Simulation summary

compound & space group & case & theory & remark & result \\
\hline
Al6TeSe2S3 & #156 & on the lattice of Ga6TeSe2S3 & DFT-LDA & doubtful: the gap is so narrow that the bands may be crossed or inverted & theoretical smallest valence-to-conduction band gap at the same k-point 1.010 eV \\
C8H9NSe & #2 & at 1 GPa & DD-RSH-CAM & - & theoretical smallest valence-to-conduction band gap at the same k-point 3.808 eV \\
montroydite (mercuric oxide) & #62 & +1.5% uniaxial strain along [100] & DFT-LDA & - & theoretical smallest valence-to-conduction band gap at the same k-point 1.379 eV \\
CH3SiNO & #62 & on the lattice of CH3GeNO & GGA-PBEsol & - & theoretical smallest valence-to-conduction band gap at the same k-point 5.819 eV \\
Ca2ScAgS4 & #10 & - & HSE & - & theoretical smallest valence-to-conduction band gap at the same k-point 2.151 eV; hole conductivity effective mass (directional harmonic mean) 0.572 m_0 \\
Rb2TeO2F4 & #87 & -2.25% uniaxial strain along [100], other dimensions held & HSE & - & theoretical smallest valence-to-conduction band gap at the same k-point 5.398 eV; median energy of optical excitations 15.03 eV; E_strained − E_unstrained 1.010 meV atom⁻¹; uniaxial stress (tension positive) -0.564 GPa \\
C2H10N2OSe3W & P21/c & - & HSE06+D3 & - & theoretical smallest valence-to-conduction band gap at the same k-point 2.901 eV \\
C10H24P2O4 & #12 & +1% uniaxial strain along [001] & RS-DDH & - & theoretical smallest valence-to-conduction band gap at the same k-point 7.095 eV \\